| formula | symmetry | case | method | remark | substitutional energy [eV] |
|---|---|---|---|---|---|
| ordered Ga0.75Al0.25P0.5As0.5 | #1 | Cd-on-Al substitution (CdAl), 1 in 4 | DFT-LDA | doubtful: it includes the strain energy of another functional's geometry | 1.78 |
| Al3BiAsSb | #156 | Ga-on-Al substitution (GaAl) (next to 1 As and 3 Sb), 1 in 12 | DFT-LDA | - | 0.16 |
| ordered Al0.5In0.5N | #8 | As-on-N substitution (AsN) (site 4 of 4), 1 in 16 | optB88-vdW | doubtful: it includes the strain energy of another functional's geometry | 2.97 |
| monoclinic ZnWO4 | - | Cl-on-O substitution (ClO) (2-fold site), 1 in 16 | DFT (PBEsol) | - | 3.31 |
| InSbSTe2 | R3m | Br substituting for Te (next to 3 Sb), 1 in 14 | SevenNet-l3i5 (machine-learned potential) | doubtful: it includes the strain energy of another functional's geometry | -1.33 |
| wurtzite AlAs | #186 | Te-on-As substitution (TeAs), 1 in 18 | DFT (PBEsol) | doubtful | 1.16 |
| ilmenite NiTiO3 | - | Cr-on-Ni substitution (CrNi), 1 in 8 | r2SCAN meta-GGA | not the ground state | -1.55 |
| As | - | substitutional Te (TeAs) in a sheet, under +2% of biaxial strain in its plane, 1 in 32 | MACE-MPA-0 (machine-learned potential) | - | 0.28 |
| LaSbTe | #67 | Nb-on-Sb substitution (NbSb), under +0.8% of biaxial strain in the (110) plane (on the ordered crystal's own axes), 1 in 8 | PET-MAD-S 1.6 (machine-learned potential) | - | 3.38 |
| Sc2InAl2N5 | R-3m | Ga substituting for Al, 1 in 8 | DFT (PBE) | - | 2.20 |
| P | Cmce | S substituting for P, 1 in 24 | SevenNet-0 (machine-learned potential) | doubtful: it includes the strain energy of another functional's geometry | 0.34 |
| LiTi2O4 | #44 | N-on-O substitution (NO) (site 3 of 4), 1 in 20 | MACE-MPA-0 (machine-learned potential) | - | 2.60 |